First-principles data

According to SevenNet-l3i5 (machine-learned potential), rhombohedral ordered In0.5Al1.5O3 in R3, rhombohedral has an elastic constant C44 of 94.51 GPa.